crystal & symmetry & system & theory & remark & result \\
\hline
IrO₂ & No. 136 & Cl hopping between interstitial positions, host O pushed off its site and replaced by Cl in the relaxed initial state & DFT-r2SCAN & not checked against measurements; an unconverged hop may be higher; a lower path may have been missed; reaching this path from the most stable site may cost more & [001] migration barrier ΔE_mig without zero-point vibrational energy (ZPVE) 0.67 eV; [001] migration barrier ΔE_mig including zero-point vibrational energy (ZPVE) 0.64 eV \\
a-In-Ga-O (cation ratio In:Ga = 2:1) & - & O atom (bonded to 3 In and 1 Ga; 3.66 Å from the defect) at an O vacancy (charge +2; the missing O was bonded to 2 In and 1 Ga; nearest metals In at 2.2 Å, In at 2.2 Å, Ga at 2.9 Å, In at 3.1 Å and Ga at 3.2 Å) & LAK on r²SCAN geometries & such values missed their lab check; a learned potential made the glass & electric quadrupole coupling constant C_Q of the O-17 nucleus -2.57 MHz \\
MgO & No. 225 & N–Na defect pair (NO–NaMg), charge +1, spin 1/2, about Cs symmetry, nucleus: O with 1 N at 1.46 Å and 4 Mg at 2.01 to 2.26 Å, 1.46 Å from the atom with the most spin & DFT-HSE06 & this charge is never the stable one & Fermi contact hyperfine coupling a_iso of ¹⁷O -12.0 MHz; ¹⁷O anisotropic hfi parameter (A∥ − a)/2 -21.7 MHz; ¹⁷O quadrupolar coupling constant C_Q -13.4 MHz; EFG asymmetry parameter η 0.27; site spin magnetisation (Voronoi-cell integration) 0.107 electrons; s-projected spin magnetization within the atom's PAW sphere 0.002 electrons \\
monoclinic ZrO₂ & - & N–Sc defect pair (NO–ScZr), charge +1, spin 1/2, on the O site with 3 Zr at a mean 2.09 Å, about C1 symmetry, nucleus: Sc with 6 O at 2.06 to 2.27 Å and 1 N at 2.13 Å, part of the defect, 2.13 Å from the atom with the most spin & DD-PBE0 on HSE06 geometries & transition-metal guests' couplings missed their lab check & isotropic component of the ⁴⁵Sc hyperfine interaction -6.25 MHz; axial ⁴⁵Sc HFC parameter b (A_∥ = A_iso + 2b) 1.31 MHz \\
Si(100)-(2×1), with one OH and one H on each dimer, and every OH on the same side of the row & - & band of the O-H stretch of OH bonded to Si (one mode per cell) at the reacting site after the step O-H* + O-MoO2Cl* → (O)2MoO2* + HCl (earlier: MoO2Cl2 binds at O-H and loses Cl as HCl), 1.2 nm² cell & rev-vdW-DF2 & the product may have lower forms & harmonic wavenumber 3665 1/cm \\
OH-terminated m-HfO₂(-111) (terminal OH: 2.3 nm⁻², bridging OH: 2.3 nm⁻²) & - & Si atom (bonded to 3 H, and to O of the surface) of intact adsorbed SiH3Cl, surface coverage 0.76 nm⁻² & PBEsol ΔSCF on r²SCAN+rVV10 geometries & its lab check passed, but had no case like this; partly dissociated, with a bond stretched by over 18%; at best metastable, as a reacted form is lower & Si 2p3/2 binding energy (referenced to the vacuum level of the adsorbate-free surface, calibrated to one measured line) 106.12 eV \\
Ti₃SiC₂ & No. 194 & Mn hopping between interstitial positions & optB86b-vdW on r²SCAN geometries & - & transition-state manganese magnetic moment 2.46 Bohr magnetons \\
CH₃OH* dissociation to CH₃O* and H* on C54-phase TiSi₂(131) with mixed Si/Ti termination (indexed with a < b < c) & - & - & rev-vdW-DF2 & - & d(O–H) at the transition state for the bond being cleaved 1.32 Å; imaginary frequency of the transition state (magnitude, rigid slab) 1245 1/cm; net QTAIM charge on the adsorbate in the transition state -0.42 e; E_ZPE(TS) − E_ZPE(IS) -0.20 eV \\
BaTiO₃ in the perovskite structure with 1 Zn and 2 La substituting for Ti and Ba, respectively, per 8 f.u. & - & zero-stress geometry with Cm symmetry, lowest-energy atomic arrangement found, axes chosen so that a_pc ≤ b_pc ≤ c_pc & r²SCAN+rVV10 & not checked against measurements; the cell is polar, so this may be a frozen ferroelectric's response; includes local shifts around the defects & point-charge polarization with formal ionic charges 19.8 μC/cm² \\
interstitial nitrogen in the subsurface region of stepped Ir(211) & - & 7 N adatoms per cell (9.6 nm⁻²), the most weakly bound one moved to its preferred site between 2.15 and 4.3 Å deep while the rest remain adsorbed & rev-vdW-DF2 & this method missed its lab check on pure metals; reference state: metastable, as a structure with two adatoms bonded lies lower & ΔE relative to on-surface N 1.52 eV \\
amorphous In2O3 & - & 108 O atoms, defect-free, quenched sample 7 & DFT-r2SCAN & such values missed their lab check; a learned potential made the glass & mean absolute C_Q(¹⁷O) (all sites) 3.17 MHz; mean oxygen-17 quadrupolar coupling magnitude C_Q for the 44 atoms with 3 metal nearest neighbours 4.47 MHz; mean oxygen-17 quadrupolar coupling magnitude C_Q for the 64 atoms with 4 metal nearest neighbours 2.27 MHz \\
gas-phase dissociation Hf(NMe2)3(O2CH) → Hf(NMe2)2(O2CH) + NMe2 & - & - & B2GP-PLYP-D3(BJ)//ωB97X-D3(BJ) & not checked against measurements & energy required to break the bond at T = 0 K 4.29 eV \\